CaMg30MnO32 (P4/mmm, #123) / r2SCAN+U / Mn quadrupolar coupling magnitude 6.21 MHz / highest Mn NQR frequency 1.86 MHz
C13H14BrNO4 (C2, #5) / HSE / theoretical VBM–CBM gap 3.77 eV
HgCr2(P2O7)2 (P-1, #2) / r2SCAN+U / ⟨q_Bader⟩(Hg) 1.23 e / ⟨q_Bader⟩(Cr) 2.01 e / ⟨q_Bader⟩(P) 3.89 e / ⟨q_Bader⟩(O) -1.49 e
ZnNiMnO4 (P4122, #91) / r2SCAN+U / elastic stiffness C11 305 GPa / elastic stiffness C12 117 GPa / elastic stiffness C13 155 GPa / elastic stiffness C33 252 GPa / elastic stiffness C44 92.7 GPa / elastic stiffness C66 55.3 GPa